Simulation summary

Formula, Case, Theory, Remark, Result
SiCl3CH3 on W(110), -, detailed balance with unit sticking on optB88-vdW//rev-vdW-DF2, the same calculation in rev-vdW-DF2 missed its lab check on binding energies, log10 of the desorption rate constant in s⁻¹ (200 °C) 9.4; log10 of the desorption rate constant in s⁻¹ (300 °C) 10.5; log10 of the desorption rate constant in s⁻¹ (400 °C) 11.3
polar Pca2₁ phase of ZrO2 with 6.25 cat.% Sc and compensating vacancies on 1.56% of O sites, "(111) thin film, in-plane biaxial strain 0%, one Zr30Sc2O63 quasirandom supercell, homogeneous ferroelectric switching along the Pbcm path in which O²⁻ penetrates the cation planes", r2SCAN+rVV10, -, volume per cation site (at the transition state) 33.37 Å³; calculated band gap (at the transition state) 3.69 eV
bare Mo(110), "bis(ethylbenzene)molybdenum adsorbed, 1.12 nm² cell", r2SCAN+rVV10, crowded by its periodic images; the adsorbed molecule has a nearly broken bond, shortest distance from the molecule's Mo to the surface's Mo 2.65 Å; shortest distance from the molecule's C to the surface's Mo 2.14 Å; shortest distance from the molecule's H to the surface's Mo 1.89 Å; elongation of the molecule's most stretched Mo-C bond on adsorption 86 %; net Bader charge of the adsorbed molecule -1.79 e
neutral complex [NbO(NO3)(OH)2(H2O)2] in water, "distorted octahedral, singlet, ligand bound by 1 O; ligand, in any protonation state: nitrate", B3LYP-D4/C-PCM with no outer waters, -, bond length from Nb to the ligand's O 2.399 Å; bond length from Nb to oxo 1.719 Å; bond length from Nb to hydroxide 1.921 Å; shortest bond length from Nb to water 2.222 Å; longest bond length from Nb to water 2.263 Å